Formula & Case & Functional & Remark & ΔE_onset (O K-edge XAS, relative to the same atom without the defect) [eV] & ΔE_centroid (O K-edge XAS, relative to the same atom without the defect) [eV] \\
\hline
amorphous In-Ga-Zn oxide (In:Ga:Zn = 1:3:2) & O atom (of a hydroxyl; neighbours Ga at 1.95 Å (which has 5 O), Ga at 1.99 Å (5 O); H at 0.974 Å; 0.97 Å from the defect) at interstitial H (charge +1; as a hydroxyl; nearest metals Ga at 2.5 Å, Ga at 2.5 Å, Ga at 3.3 Å, Zn at 3.4 Å and Ga at 3.5 Å) & r²SCAN with a full core hole & such values missed their lab check; a learned potential made the glass & 1.91 & 0.38 \\
amorphous 2:1:3 indium-gallium-zinc oxide & O atom (neighbours Zn at 1.91 Å (which has 4 O), In at 2.06 Å (5 O), In at 2.14 Å (4 O); 3.15 Å from the defect) at an O vacancy (charge 0; the missing O was bonded to 1 In and 3 Zn; nearest metals In at 1.4 Å, Zn at 1.9 Å, Zn at 2.0 Å, Zn at 2.2 Å and Zn at 3.2 Å) & r²SCAN with half a core hole & such values missed their lab check; a learned potential made the glass & -0.80 & -0.08 \\
low-density amorphous structure of InGaZnO4 at 5.53 grams per cubic centimetre & O atom (neighbours Zn at 2.01 Å (which has 4 O), Zn at 2.10 Å (4 O), In at 2.13 Å (4 O), In at 2.28 Å (6 O); 2.85 Å from the defect) at an O vacancy (charge 0; the missing O was bonded to 1 In, 1 Ga and 2 Zn; nearest metals Ga at 1.6 Å, Zn at 1.8 Å, In at 2.2 Å, Zn at 2.6 Å and Ga at 3.5 Å) & r²SCAN with a full core hole & such values missed their lab check; a learned potential made the glass & -0.33 & -0.07 \\
amorphous 2:1:2 indium-gallium-zinc oxide & O atom (neighbours Ga at 1.91 Å (which has 3 O), Ga at 1.98 Å (5 O), Zn at 2.03 Å (4 O), In at 2.29 Å (6 O); 2.97 Å from the defect) at an O vacancy (charge 0; the missing O was bonded to 1 In, 1 Ga and 1 Zn; nearest metals Ga at 1.6 Å, In at 1.6 Å, Zn at 2.0 Å, In at 3.3 Å and Zn at 3.4 Å) & r²SCAN with half a core hole & such values missed their lab check; a learned potential made the glass & -0.86 & -0.07 \\
a-InZnO (In:Zn = 5:1) & O atom (of a hydroxyl; neighbours In at 2.26 Å (which has 5 O), In at 2.26 Å (6 O), In at 2.30 Å (5 O); H at 1.020 Å; 1.02 Å from the defect) at interstitial H (charge +1; as a hydroxyl; nearest metals In at 2.6 Å, In at 2.6 Å, In at 2.6 Å, In at 2.8 Å and Zn at 2.8 Å) & LAK with a full core hole on r²SCAN geometries & such values missed their lab check; a learned potential made the glass; includes a lasting rearrangement of the glass & 1.85 & 1.23 \\
amorphous 3:2:1 indium-gallium-zinc oxide & O atom (neighbours Ga at 1.83 Å (which has 4 O), Zn at 2.06 Å (4 O), In at 2.14 Å (5 O), Zn at 2.16 Å (5 O); 2.58 Å from the defect) at an O vacancy (charge +2; the missing O was bonded to 2 In and 1 Ga; nearest metals In at 2.2 Å, Ga at 2.3 Å, In at 2.6 Å, In at 3.0 Å and Ga at 3.4 Å) & r²SCAN with half a core hole & such values missed their lab check; a learned potential made the glass & -0.66 & -0.28 \\